Computed values

r²SCAN+rVV10 gives the short-circuited W(110)/Pca2_1-Hf₀.₅Zr₀.₅O₂(001)/W(110) heterostructure (8 cation planes thick, ordered alloy, bcc W strained to fit the film, abrupt single-domain model, polarization counted from cubic fluorite, with Ta in place of the metal of the electrode's first plane at its top interface, polarized toward the top interface, planes counted from the interface that the polarization points away from) (remark: not checked against measurements) a N(E_F) in cation plane 7 of 0.017 per eV per cation and a N(E_F) in cation plane 8 of 0.28 per eV per cation.